At the DFT (r2SCAN) level, orthorhombic FeRh6Ga5 (space group No. 65) shows a g(EF) of 0.31 per eV per atom.

At the DFT (r2SCAN) level, orthorhombic Hf4Zn3In (space group No. 47) shows a g(EF) of 0.65 per eV per atom.

At the DFT (r2SCAN) level, FeRh2Pt (space group Pmm2) shows a g(EF) of 1.13 per eV per atom.

At the DFT (r2SCAN) level, tetragonal ZrTi4Zn (space group No. 123) shows a g(EF) of 1.09 per eV per atom.

According to DFT (r2SCAN), orthorhombic FeZn2 (space group No. 63) has a g(EF) of 0.31 per eV per atom.

At the DFT (r2SCAN) level, orthorhombic Zr2Al (space group No. 63) shows a g(EF) of 0.82 per eV per atom.

According to DFT (r2SCAN), Sc3Zn2Ga (space group P-3m1) has a g(EF) of 0.74 per eV per atom.

At the DFT (r2SCAN) level, Mo6GeSi (space group Pm-3) shows a g(EF) of 0.45 per eV per atom.

According to r2SCAN+rVV10, rhombohedral LaFe (space group No. 166) has a g(EF) of 0.89 per eV per atom.

According to DFT (r2SCAN), Sr2CuAg3Sn4 (space group P-4m2) has a g(EF) of 0.39 per eV per atom.

At the DFT (r2SCAN) level, cubic ScPd2Cd (space group No. 225) shows a g(EF) of 0.56 per eV per atom.

At the DFT (r2SCAN) level, tetragonal MnCo2Pt9 (space group No. 123) shows a g(EF) of 0.80 per eV per atom.

According to DFT (r2SCAN), orthorhombic Ca6InSi2 (space group No. 71) has a g(EF) of 0.48 per eV per atom.

According to DFT (r2SCAN), monoclinic Sc6AlP2Se3 (space group No. 12) has a g(EF) of 0.32 per eV per atom.

According to r2SCAN+rVV10, rhombohedral Pb2AsAt (space group No. 166) has a g(EF) of 0.045 per eV per atom.

At the DFT (r2SCAN) level, triclinic NiCu9Au2 (space group No. 2) shows a g(EF) of 0.28 per eV per atom.